DFT results

[harmonic transition-state theory on rev-vdW-DF2] the reaction CH3CH2I* → CH2CH2I* + H* on Rh(111) (remark: this method missed its lab check on barriers; a reactant or product has no intact minimum; further bonds break past the saddle): log10 of the forward rate constant in s⁻¹ (200 °C) = 11.8, log10 of the forward rate constant in s⁻¹ (300 °C) = 12.0, log10 of the forward rate constant in s⁻¹ (400 °C) = 12.2, log10 of the reaction probability per collision from the gas (300 °C) = 0.0